DFT results

According to DFT-r2SCAN, a Ru2PbTlO7(011) slab in No. 74 has a surface energy σ of 0.93 J m-2.
According to DFT-r2SCAN, a Zr3Sc7Na3S15(20-3) slab in No. 8 has a surface energy σ of 0.54 J m-2.
At the r2SCAN+rVV10 level, the (101) surface of Li3Zn4In2AlS10 in P1 (remark: may be polar) shows a surface energy σ of 0.78 J m-2.
At the DFT-r2SCAN level, a Ga3KO5(101) slab in No. 19 shows a surface energy σ of 0.90 J m-2.
At the r2SCAN+rVV10 level, an Au4Ag2Pt3(13-1) slab in No. 12 shows a surface energy σ of 1.46 J m-2.
At the r2SCAN+rVV10 level, a Ta3Hf(110) slab in No. 225 shows a surface energy σ of 2.55 J m-2.
At the r2SCAN+rVV10 level, an Al13MgNaTe20(1-10) slab in No. 1 shows a surface energy σ of 0.27 J m-2.
According to r2SCAN+rVV10, a Hg10GeTcSe4S8(211) slab in No. 1 has a surface energy σ of 0.32 J m-2.
According to r2SCAN+rVV10, a MgCa2Te3(10-12) slab in No. 194 has a surface energy σ of 0.62 J m-2.
At the DFT-r2SCAN level, a BeMg16Ca7F48(010) slab in No. 8 shows a surface energy σ of 0.70 J m-2.
At the DFT-r2SCAN level, a 6H-TcBaO3(10-10) slab in No. 194 shows a surface energy σ of 1.38 J m-2.
At the DFT-r2SCAN level, a WTi3C4(021) slab in No. 65 shows a surface energy σ of 1.58 J m-2.
At the r2SCAN+rVV10 level, the (100) surface of La2Pt2In in P4/mbm shows a surface energy σ of 1.25 J m-2.
According to DFT-r2SCAN, the (001) surface of BaSrCaH4Cl2 in P4/nmm has a surface energy σ of 0.19 J m-2.
At the DFT-r2SCAN level, a (100) slab of ZrAs2 (zirconium diarsenide) in No. 58 shows a surface energy σ of 1.03 J m-2.
At the DFT-r2SCAN level, a Pa3LuN4(111) slab in No. 129 shows a surface energy σ of 1.79 J m-2.
According to r2SCAN+rVV10, the (110) surface of SrPbTe2 in P4/mmm has a surface energy σ of 0.38 J m-2.
According to DFT-r2SCAN, a Ni2Gd3B2N3(112) slab in No. 139 has a surface energy σ of 1.37 J m-2.
At the DFT-r2SCAN level, a Be3CoTi4(10-17) slab in No. 166 shows a surface energy σ of 2.54 J m-2.
According to DFT-r2SCAN, the (11-22) surface of SrCo2F6 in P-31m has a surface energy σ of 0.61 J m-2.
According to r2SCAN+rVV10, the (10-1) surface of Th3TeO8 in Cm has a surface energy σ of 1.06 J m-2.
According to DFT-r2SCAN, the (120) surface of Si2ON2 in Aea2 has a surface energy σ of 2.58 J m-2.
According to r2SCAN+rVV10, a Ti3HfN2(010) slab in No. 38 has a surface energy σ of 2.61 J m-2.
At the DFT-r2SCAN level, an Al4GaCo2Zr(001) slab in No. 139 shows a surface energy σ of 1.63 J m-2.
According to r2SCAN+D4, the (013) surface of chalcostibite CuSbS2 in Pnma has a surface energy σ of 0.43 J m-2.
According to r2SCAN+U, a Ni2K2Si2O7(10-11) slab in No. 162 has a surface energy σ of 0.78 J m-2.
According to r2SCAN+rVV10, the (110) surface of Bi3SnO7 in C2221 has a surface energy σ of 0.66 J m-2.
At the DFT-r2SCAN level, a NaBiCd4O10B2(110) slab in No. 62 shows a surface energy σ of 0.79 J m-2.
At the DFT-r2SCAN level, the (10-1) surface of Ag16PbMg7Ge8Se32 in P1 (remark: may be polar) shows a surface energy σ of 0.40 J m-2.
At the r2SCAN+rVV10 level, an yttrium hafnate pyrochlore(111) slab (remark: may be polar) shows a surface energy σ of 1.79 J m-2.
According to DFT-r2SCAN, the (100) surface of Y2GeO5 in C2/c has a surface energy σ of 1.02 J m-2.
At the r2SCAN+rVV10 level, an AlCo2Ta2Sb(112) slab in No. 122 (spin-unpolarized) (remark: may be polar) shows a surface energy σ of 2.56 J m-2.